Calculated properties

RuAl (space group Pm-3m), tensile axis [111], superimposed isotropic tension held at 2 GPa, remaining stresses relaxed, with the hydrostatically expanded crystal as the stress and strain reference by r²SCAN (remark: not checked against measurements; run without spin, though a magnetic state lies lower at the highest stress; approximate; only a few wavevectors were tested) -> critical true stress σ<sub>c</sub> (phonon instability occurs first) 23.0 GPa, nominal tensile strain at the onset of instability 14.2 %
gas-phase reaction Cu(nacnac)(NH3) → Cu(nacnac) + NH3, nacnac: N,N'-dimethyl-2,4-pentanediiminato by CCSD(T)//PBE0-D3(BJ) -> bond dissociation enthalpy at 298 K 66.8 kJ mol⁻¹
Cl-passivated Si(110), reaction PH3(g) + Cl* → PH2* + HCl(g) (exchange with a surface group; the two bonds swap partners) at a surface Si atom, 1.25 nm² surface cell by transition-state theory on rev-vdW-DF2//r²SCAN+rVV10 (remark: not checked against measurements; includes the strain of a crowded layer) -> common logarithm of the barrier-crossing frequency per free site, in s⁻¹, from the gas at 1 Torr and 400 °C -21.0, common logarithm of the barrier-crossing frequency per free site, in s⁻¹, from the gas at 1 Torr and 600 °C -15.8, common logarithm of the barrier-crossing frequency per free site, in s⁻¹, from the gas at 1 Torr and 800 °C -12.5, common logarithm of the barrier-crossing frequency per free site, in s⁻¹, from the gas at 1 Torr and 1000 °C -10.2
a rearranged form of bare monoclinic HfO2(001), after adsorbing 8.5 HF per nm², 1.05 nm² cell by HSE06//r²SCAN+rVV10 (remark: a rebuilt layer, which a real surface needn't reach) -> E<sub>VBM</sub> − E<sub>vac</sub> for the upper half of the slab -8.62 eV, local LUMO energy in the slab's upper half (vacuum level as zero) -2.42 eV
CH<sub>3</sub>N(CH<sub>2</sub>)CCH<sub>2</sub>(ads) → CH<sub>2</sub>CN(CH<sub>2</sub>)CH<sub>2</sub>(ads) + H(ads) on Si-terminated NiSi<sub>2</sub>(111) by RPBE//rev-vdW-DF2 (remark: the barrier may be too low, as DFT didn't follow the whole path) -> transition-state energy relative to the adsorbed reactant 1.02 eV
added magnesium atom in densified amorphous SiO<sub>2</sub>, ε<sub>F</sub> = E<sub>g</sub>/2, referenced to the VBM by r²SCAN (remark: not checked against measurements; the glass is a bond-switching model) -> energetically favored charge state 2 e
iridium cluster (n = 2) on a monolayer MoSe<sub>2</sub> support, adsorbed without reacting with the surface by r²SCAN+rVV10 (remark: this method missed its lab check; rests on an intact structure that is metastable against reacting with the surface; the program warned about an electronic state; the flat form isn't level) -> energy of the heaped or upright form less the flat-lying form -0.13 eV
amorphous Si<sub>3</sub>N<sub>4</sub> film surface with NH<sub>2</sub> and NH site densities of 4.3 and 4.3 nm⁻², respectively, reaction N-H* + benzaldehyde → N-(benzaldehyde·H)*, 1.16 nm² supercell by optB88-vdW//r²SCAN+rVV10 (remark: not checked against measurements; its edge-sharing tetrahedra may be unusually reactive; one patch of a glass that a learned potential made; the slab has a lower form) -> reaction energy with the products still adsorbed, referenced to the separated reactants -0.97 eV
polar dissociation of an isolated CCl<sub>3</sub>I molecule to CCl<sub>2</sub>I⁺ and Cl⁻ by electron impact by ωB97M-V//ωB97X-D3(BJ) (remark: not checked against measurements) -> 0 K thermochemical threshold energy 7.10 eV
a-InZnO (In:Zn = 2:1), O atom (bonded to 2 In and 2 Zn; 2.99 Å from the defect) at interstitial H (charge -1; as a hydroxyl; nearest metals In at 2.6 Å, Zn at 2.7 Å, In at 2.7 Å, In at 2.7 Å and Zn at 2.8 Å) by HSE06 on r²SCAN geometries (remark: such values missed their lab check; a learned potential made the glass; it may ionize in a larger cell; metals trap two of the electrons, and in HSE06 such forms are almost never as stable as charge +1) -> ¹⁷O quadrupolar coupling constant C_Q -2.19 MHz
pristine ruthenium (0001) substrate, surface Ru atom (bonded to 9 Ru, and to Ti of the adsorbate; level with the adsorbate-free surface's top heavy atom; one of 2 alike) beside the adsorbed product of the step Ti(NMe2)3* → Ti(NMe2)2* + NMe2* (earlier: Ti(NMe2)4 dissociates at its bond to NMe2), surface coverage 0.99 nm⁻² by r²SCAN ΔSCF on r²SCAN+rVV10 geometries (remark: its lab check passed, but had no case like this; the product may have lower forms) -> E<sub>B</sub>(Ru 3d5/2) (E<sub>F</sub> = 0, calibrated to one experimental line) 279.57 eV, ΔBE(Ru 3d5/2) vs. the substrate peak -0.42 eV, initial-state contribution to the substrate-referenced ruthenium 3d5/2 binding-energy shift -0.43 eV, relaxation contribution to the Ru 3d5/2 chemical shift with respect to the substrate peak 0.01 eV
H_i in a-InGaZnO<sub>4</sub>, simulation cell of 168 atoms, sample ID 8, Fermi level at the conduction band bottom, energies vs. ½H<sub>2</sub> by DD-PBE0 (remark: a learned potential made the glass; not checked against measurements) -> E<sub>f</sub> at the most stable site (q = +1) -0.64 eV, formation energy at the most stable site in charge state -1 (hydride only at charge -1) 0.41 eV, energy of formation at the most favourable site as a hydroxyl group with two neighbouring trapped electrons (charge -1) -0.09 eV
bare TiN(100), reaction RuO4 → RuO3* + O* at a full inhibitor layer of HCOOH (bound by HCOOH → CHO2* + ½ H2; 5.6 per nm²), 1.78 nm² cell by optB88-vdW//r²SCAN+rVV10 (remark: not checked against measurements; its electronic state is in doubt; the adsorbed precursor is ionized, so this holds only at about one per cell) -> activation barrier from the adsorbed state 0.79 eV
amorphous In-Ga-Zn-O (In:Ga:Zn = 5:1:3), O atom (bonded to 2 In and 1 Ga; 3.60 Å from the defect) at an O vacancy (charge 0; the missing O was bonded to 1 Ga and 2 Zn; nearest metals Ga at 1.6 Å, Zn at 1.7 Å, Zn at 1.8 Å, In at 3.0 Å and Ga at 3.4 Å) by r²SCAN (remark: not checked against measurements; a learned potential made the glass; with the core hole its sign may differ) -> initial-state oxygen 1s core-electron binding energy minus its mean value in the film without defects -0.63 eV, initial-state ΔBE(O 1s) vs. the same atom without the defect -0.05 eV
a bilayer of H-MoSTe (S-Mo-Te from the bottom) on MoSe2 in AbA CbC stacking, sites lettered from the bottom, anions in capitals, strained to a common lattice by optB86b-vdW (remark: not checked against measurements) -> dipole potential step (upper vacuum relative to lower vacuum) 1330.8 mV, interlayer shear mode of rigid layers 16.0 1/cm, LB mode frequency (rigid-layer approximation) 27.7 1/cm
pristine copper (111) substrate, Al atom (in C4H13AlN; bonded to 2 H and N, and to 3 Cu of the surface) of reacted AlH3(NEtMe2) (split into C4H13AlN (on Cu) and H (on Cu)), surface coverage 1.14 nm⁻² by RPBE ΔSCF on r²SCAN+rVV10 geometries (remark: not checked against measurements; other products may be lower) -> core-level Al 2p3/2 binding-energy shift (relative to Al bonded to 3 H and N in gaseous AlH3(NEtMe2), after adding the adsorbate-free surface's work function) -0.73 eV
reaction RhO(Cp)* → Rh(Cp)* + O* on Rh(111) by r²SCAN+rVV10//rev-vdW-DF2 (remark: the same calculation in rev-vdW-DF2 missed its lab check; the slab's lower magnetic state isn't used) -> transition-state energy relative to the adsorbed reactant 0.14 eV
SiC (space group P6<sub>3</sub>mc), titanium occupying the silicon site at a single Shockley fault with (4,2) stacking on the (0001) plane, 6H polytype, Zhdanov notation read towards the Si face, charge state 0 by r²SCAN -> net atomic charge of Ti from Bader analysis, site nearest the fault plane 1.82 e, nearest-neighbour distance of Ti at the site closest to the fault plane 1.998 Å, Q<sub>Bader</sub>(Ti), far from the fault 1.83 e, nearest-neighbor distance of Ti far from the fault 2 Å, defect relaxation volume away from the fault, in the bulk-like region 5.3 Å^3
α-cristobalite SiO<sub>2</sub>(101) surface with 4.9 OCH<sub>3</sub> groups per nm², reaction SiMe3(NMe2) → SiMe3* + NMe2* (opening one of the surface's Si-O bonds; SiMe3(NMe2) = (dimethylamino)trimethylsilane), 1.63 nm² supercell by rev-vdW-DF2//r²SCAN+rVV10 (remark: r2SCAN+rVV10 missed its lab check on barriers; a lower path may exist; a lower, reacted state exists) -> activation barrier from the adsorbed state 3.25 eV
aqueous cleavage of the Si-H bond of Si(SiH3)(PH2)(OH)-H (a cluster model of silicon with phosphorus) by OH⁻, explicit solvation by 3 further H2O, 1 mol dm⁻³ etchant, by an associative mechanism by r²SCAN-D4/SMD//B3LYP-D4 (remark: this method missed its lab check) -> ΔG<sub>RC</sub> relative to isolated reactants (T = 25 °C) -22.0 kJ mol⁻¹, Gibbs energy of activation for TS1 measured from the separated reactants (Si-O formation and H transfer, 25 °C) 33.2 kJ mol⁻¹, ΔG of the first intermediate (adduct) vs. separated reactants at 25 °C 1.4 kJ mol⁻¹, G<sub>rel</sub>(TS2) at 25 °C (Si–H bond rupture, isolated reactants = 0) 29.2 kJ mol⁻¹, relative free energy of the bond-cleaved second intermediate bearing a new group on its center (25 °C, sum of isolated reactants set to zero) 7.1 kJ mol⁻¹, ΔG‡ for H transfer via TS3 measured from the separated reactants at 25 °C 2.7 kJ mol⁻¹
IrAl(110) surface reaction AlH(N(CH<sub>3</sub>)<sub>3</sub>) → Al(N(CH<sub>3</sub>)<sub>3</sub>) + H (Al/Ir termination, all species adsorbed) by optB88-vdW//rev-vdW-DF2 (remark: this method puts whole depositions too far uphill; a bond is so stretched that an adsorbate may be little more than its pieces) -> ΔE<sub>r</sub> (each adsorbed species calculated separately) -0.32 eV
an O vacancy near the interface of SiO2 on Si0.75Ge0.25(001) strained to Si, 2.1 Å into the amorphous SiO2 from interface 2, at a site bonded to 2 Si by HSE (remark: one site in one model; one charge is only metastable; this method missed its lab check) -> Fermi level above the amorphous SiO<sub>2</sub> VBM at which charge states +2 and 0 have equal formation energy 2.79 eV, E<sub>CBM</sub>(a-SiO<sub>2</sub>) − ε(+2/0) 4.69 eV, thermodynamic charge transition level ε(+1/0) referenced to the Si<sub>0.75</sub>Ge<sub>0.25</sub> valence band maximum -2.28 eV, trap depth below the Si<sub>0.75</sub>Ge<sub>0.25</sub> conduction band edge, +1/0 transition 3.19 eV, Fermi level above the amorphous SiO<sub>2</sub> VBM at which charge states +1 and 0 have equal formation energy 1.98 eV, E<sub>CBM</sub>(a-SiO<sub>2</sub>) − ε(+1/0) 5.49 eV
wurtzite AlN with Zn on 33.3% of the cation sites and Ta on 16.7% of the cation sites, stress-free, one quasi-random Al24Zn16Ta8N48 cell by r²SCAN (remark: the same calculation in r2SCAN+rVV10 missed its lab check; linear only in small strains) -> k<sub>t</sub>^2 18.0 %
CaAuSn (space group Imm2), r2SCAN-relaxed structure, a < b < c by GGA-PBEsol -> mean Fermi velocity v<sub>F</sub> 6.32 ×10⁵ m/s